Cu3Au8 [C2/m]
functional: r2SCAN meta-GGA
R(450 nm): 50 %
R(550 nm): 60 %
R(633 nm): 71 %
R(650 nm): 74 %

Sc4MgRh5 [P4/mmm, No. 123]
functional: r2SCAN meta-GGA
R(450 nm): 33 %
R(550 nm): 49 %
R(633 nm): 59 %
R(650 nm): 61 %

Ca2IrZn3 [P63/mmc]
functional: r2SCAN meta-GGA
R(450 nm): 52 %
R(550 nm): 51 %
R(633 nm): 63 %
R(650 nm): 64 %

L12 ZrIr3 [Pm-3m, No. 221]
functional: r2SCAN meta-GGA
R(450 nm): 54 %
R(550 nm): 47 %
R(633 nm): 53 %
R(650 nm): 53 %

ScRuIrAl [F-43m, No. 216]
functional: r2SCAN meta-GGA
R(450 nm): 31 %
R(550 nm): 50 %
R(633 nm): 46 %
R(650 nm): 43 %

Ba3Pt2Zn2 [Immm, No. 71]
functional: r2SCAN meta-GGA
R(450 nm): 42 %
R(550 nm): 50 %
R(633 nm): 52 %
R(650 nm): 51 %

Y6NSe3S2 [C2/m, No. 12]
functional: r2SCAN meta-GGA
R(450 nm): 19 %
R(550 nm): 45 %
R(633 nm): 60 %
R(650 nm): 62 %

Ba2Au3GaAl4 [P-4m2, No. 115]
functional: r2SCAN meta-GGA
R(450 nm): 50 %
R(550 nm): 62 %
R(633 nm): 63 %
R(650 nm): 64 %

MgAg7Zn2Sb2 [Cmmm, No. 65]
functional: r2SCAN meta-GGA
R(450 nm): 64 %
R(550 nm): 65 %
R(633 nm): 66 %
R(650 nm): 66 %

Ba5Ga5Sn [P-6m2]
functional: r2SCAN meta-GGA
R(450 nm): 47 %
R(550 nm): 49 %
R(633 nm): 51 %
R(650 nm): 50 %

V2Rh9Zn [P4/mmm, No. 123]
functional: r2SCAN meta-GGA
R(450 nm): 74 %
R(550 nm): 77 %
R(633 nm): 76 %
R(650 nm): 75 %

Ba2LaReO6 [Fm-3m, No. 225]
functional: r2SCAN meta-GGA
R(450 nm): 17 %
R(550 nm): 14 %
R(633 nm): 12 %
R(650 nm): 12 %

Sc2GeTe [R3m, No. 160]
functional: r2SCAN meta-GGA
R(450 nm): 44 %
R(550 nm): 41 %
R(633 nm): 39 %
R(650 nm): 39 %

Zr3Zn2In [P4/mmm, No. 123]
functional: r2SCAN meta-GGA
R(450 nm): 50 %
R(550 nm): 49 %
R(633 nm): 51 %
R(650 nm): 51 %

La6RuAu5 [Immm, No. 71]
functional: r2SCAN meta-GGA
R(450 nm): 50 %
R(550 nm): 63 %
R(633 nm): 59 %
R(650 nm): 57 %

Y3Pd7Ag2 [R-3m, No. 166]
functional: r2SCAN meta-GGA
R(450 nm): 59 %
R(550 nm): 59 %
R(633 nm): 60 %
R(650 nm): 60 %

YPt3As [I4mm, No. 107]
functional: r2SCAN meta-GGA
R(450 nm): 52 %
R(550 nm): 45 %
R(633 nm): 55 %
R(650 nm): 58 %

SrCa6Ag2 [C2/m]
functional: r2SCAN meta-GGA
R(450 nm): 65 %
R(550 nm): 73 %
R(633 nm): 77 %
R(650 nm): 77 %

LaPd6Au [P4/mmm]
functional: r2SCAN meta-GGA
R(450 nm): 55 %
R(550 nm): 47 %
R(633 nm): 48 %
R(650 nm): 49 %

Mg2AlSi2 [P4/mbm, No. 127]
functional: r2SCAN meta-GGA
R(450 nm): 68 %
R(550 nm): 60 %
R(633 nm): 50 %
R(650 nm): 49 %

TiWAs4 [Cm, No. 8]
functional: r2SCAN meta-GGA
R(450 nm): 50 %
R(550 nm): 49 %
R(633 nm): 51 %
R(650 nm): 51 %

MgHfPdZn [F-43m]
functional: r2SCAN meta-GGA
R(450 nm): 40 %
R(550 nm): 40 %
R(633 nm): 49 %
R(650 nm): 53 %

BaAg2Al [R-3m, No. 166]
functional: r2SCAN meta-GGA
R(450 nm): 42 %
R(550 nm): 66 %
R(633 nm): 70 %
R(650 nm): 69 %

Sc4GeSe3 [Cmmm]
functional: r2SCAN meta-GGA
R(450 nm): 30 %
R(550 nm): 38 %
R(633 nm): 32 %
R(650 nm): 31 %

ScZr2Al6 [P6/mmm]
functional: r2SCAN meta-GGA
R(450 nm): 47 %
R(550 nm): 46 %
R(633 nm): 49 %
R(650 nm): 50 %

CaAg4P2 [R-3m, No. 166]
functional: r2SCAN meta-GGA
R(450 nm): 42 %
R(550 nm): 48 %
R(633 nm): 49 %
R(650 nm): 49 %

Y3Ge3Si2 [P-62m, No. 189]
functional: r2SCAN meta-GGA
R(450 nm): 57 %
R(550 nm): 54 %
R(633 nm): 56 %
R(650 nm): 57 %

TaFe2Ru [P4mm, No. 99]
functional: r2SCAN meta-GGA
R(450 nm): 56 %
R(550 nm): 58 %
R(633 nm): 60 %
R(650 nm): 60 %

MgIn2Ga [P4/mmm]
functional: r2SCAN meta-GGA
R(450 nm): 88 %
R(550 nm): 89 %
R(633 nm): 87 %
R(650 nm): 87 %

Sr2IrZn7 [P-4m2, No. 115]
functional: r2SCAN meta-GGA
R(450 nm): 58 %
R(550 nm): 66 %
R(633 nm): 70 %
R(650 nm): 70 %

LaPt2Ge2 [P21/m, No. 11]
functional: r2SCAN meta-GGA
R(450 nm): 43 %
R(550 nm): 43 %
R(633 nm): 53 %
R(650 nm): 54 %

ZrVPd6 [P4/mmm, No. 123]
functional: r2SCAN meta-GGA
R(450 nm): 66 %
R(550 nm): 63 %
R(633 nm): 60 %
R(650 nm): 60 %